Calculated properties

compound, case, functional, remark, E_vac − E_F [eV]
LaLuTe6, "sheet, strained +1.5% along both in-plane axes", DFT-PBEsol, doubtful, 5.2